Compound & Symmetry & Method & Result \\
\hline
MgGa2SiN4 & I-42m & DFT (r2SCAN) & mean force-constant self-term for Mg 199 N/m; mean force-constant self-term for Ga 296 N/m; mean force-constant self-term for Si 543 N/m; mean force-constant self-term for N 338 N/m \\
HfNi₂Si₂ & No. 139 & DFT (r2SCAN) & mean force-constant self-term for Hf 123 N/m; mean force-constant self-term for Ni 176 N/m; mean force-constant self-term for Si 236 N/m \\
Be2Si2AsP3 & C2 & DFT (r2SCAN) & mean force-constant self-term for Be 143 N/m; mean force-constant self-term for Si 254 N/m; mean force-constant self-term for As 212 N/m; mean force-constant self-term for P 222 N/m \\
F₆PdY & No. 2 & DFT (r2SCAN) & mean force-constant self-term for Y 243 N/m; mean force-constant self-term for Pd 501 N/m; mean force-constant self-term for F 111 N/m \\
CdI2-type Te₂Ti & - & r²SCAN+rVV10 & mean force-constant self-term for Ti 101 N/m; mean force-constant self-term for Te 100 N/m \\
ZnSnSbP & Cc & r²SCAN+rVV10 & mean force-constant self-term for Zn 101 N/m; mean force-constant self-term for Sn 161 N/m; mean force-constant self-term for Sb 141 N/m; mean force-constant self-term for P 162 N/m \\
Mg2ZnWN4 & I-42m & DFT (r2SCAN) & mean force-constant self-term for Mg 176 N/m; mean force-constant self-term for Zn 122 N/m; mean force-constant self-term for W 798 N/m; mean force-constant self-term for N 287 N/m \\
Na4PbO4 & P-1 & DFT (r2SCAN) & mean force-constant self-term for Na 60 N/m; mean force-constant self-term for Pb 377 N/m; mean force-constant self-term for O 136 N/m \\
RbVO3 & Pbcm & DFT (r2SCAN) & mean force-constant self-term for Rb 36 N/m; mean force-constant self-term for V 799 N/m; mean force-constant self-term for O 253 N/m \\
GeNiSc & No. 62 & DFT (r2SCAN) & mean force-constant self-term for Sc 113 N/m; mean force-constant self-term for Ni 112 N/m; mean force-constant self-term for Ge 162 N/m \\
Cu2ZnSiSe2S2 & Fmm2 & DFT (r2SCAN) & mean force-constant self-term for Cu 69 N/m; mean force-constant self-term for Zn 92 N/m; mean force-constant self-term for Si 244 N/m; mean force-constant self-term for Se 159 N/m; mean force-constant self-term for S 165 N/m \\
Ba₃N₂O₁₂Si₆ & No. 147 & DFT (r2SCAN) & mean force-constant self-term for Ba 81 N/m; mean force-constant self-term for Si 717 N/m; mean force-constant self-term for O 320 N/m; mean force-constant self-term for N 483 N/m \\
CrS₈V₄ & No. 194 & DFT (r2SCAN) & mean force-constant self-term for Cr 172 N/m; mean force-constant self-term for V 261 N/m; mean force-constant self-term for S 178 N/m \\
FeSSe & No. 31 & DFT (r2SCAN) & mean force-constant self-term for Fe 263 N/m; mean force-constant self-term for Se 216 N/m; mean force-constant self-term for S 206 N/m \\
Ba2La2Se5 & Cmce & r²SCAN+rVV10 & mean force-constant self-term for Ba 73 N/m; mean force-constant self-term for La 100 N/m; mean force-constant self-term for Se 78 N/m \\
BiMnO₆W & No. 9 & r²SCAN+U & mean force-constant self-term for Bi 149 N/m; mean force-constant self-term for Mn 314 N/m; mean force-constant self-term for W 591 N/m; mean force-constant self-term for O 205 N/m \\
Au₆Cs₄S₅ & No. 157 & r²SCAN+rVV10 & mean force-constant self-term for Cs 28 N/m; mean force-constant self-term for Au 131 N/m; mean force-constant self-term for S 153 N/m \\
Br₂Co & No. 164 & r²SCAN+U+rVV10 & mean force-constant self-term for Co 89 N/m; mean force-constant self-term for Br 77 N/m \\
BaCl₅Gd & No. 15 & r²SCAN+rVV10 & mean force-constant self-term for Ba 60 N/m; mean force-constant self-term for Gd 136 N/m; mean force-constant self-term for Cl 66 N/m \\
Mn2HfWO8 & Cmmm & r²SCAN+U & mean force-constant self-term for Mn 283 N/m; mean force-constant self-term for Hf 358 N/m; mean force-constant self-term for W 588 N/m; mean force-constant self-term for O 227 N/m \\
MnO₄Zn₂ & No. 95 & r²SCAN+U & mean force-constant self-term for Zn 159 N/m; mean force-constant self-term for Mn 457 N/m; mean force-constant self-term for O 220 N/m \\
NdOF & Pnma & DFT (r2SCAN) & mean force-constant self-term for Nd 243 N/m; mean force-constant self-term for O 180 N/m; mean force-constant self-term for F 65 N/m \\
MgOY₃ & No. 221 & DFT (r2SCAN) & mean force-constant self-term for Y 102 N/m; mean force-constant self-term for Mg 68 N/m; mean force-constant self-term for O 98 N/m \\
CrP₂S₇ & No. 5 & r²SCAN+rVV10 & mean force-constant self-term for Cr 163 N/m; mean force-constant self-term for P 319 N/m; mean force-constant self-term for S 152 N/m \\
Ti6O & P-31c & DFT (r2SCAN) & mean force-constant self-term for Ti 158 N/m; mean force-constant self-term for O 204 N/m \\
AgSnO(AsO4) & C2/c & DFT (r2SCAN) & mean force-constant self-term for Ag 67 N/m; mean force-constant self-term for Sn 411 N/m; mean force-constant self-term for As 746 N/m; mean force-constant self-term for O 251 N/m \\
Sr3Ru2O7 & Ccce & DFT (r2SCAN) & mean force-constant self-term for Sr 102 N/m; mean force-constant self-term for Ru 449 N/m; mean force-constant self-term for O 156 N/m \\
Mg₂O₈P₂Sr & No. 147 & DFT (r2SCAN) & mean force-constant self-term for Sr 96 N/m; mean force-constant self-term for Mg 220 N/m; mean force-constant self-term for P 1051 N/m; mean force-constant self-term for O 351 N/m \\
HfTi7N8 & Fm-3m & DFT (r2SCAN) & mean force-constant self-term for Hf 328 N/m; mean force-constant self-term for Ti 182 N/m; mean force-constant self-term for N 234 N/m \\
CoO₃Te & No. 62 & r²SCAN+U & mean force-constant self-term for Co 138 N/m; mean force-constant self-term for Te 425 N/m; mean force-constant self-term for O 183 N/m \\
CaLaBiFeO6 & Pc & r²SCAN+U & mean force-constant self-term for Ca 99 N/m; mean force-constant self-term for La 166 N/m; mean force-constant self-term for Bi 291 N/m; mean force-constant self-term for Fe 202 N/m; mean force-constant self-term for O 118 N/m \\
lacunar spinel AlMo₄S₈ & No. 216 & DFT (r2SCAN) & mean force-constant self-term for Al 194 N/m; mean force-constant self-term for Mo 356 N/m; mean force-constant self-term for S 194 N/m \\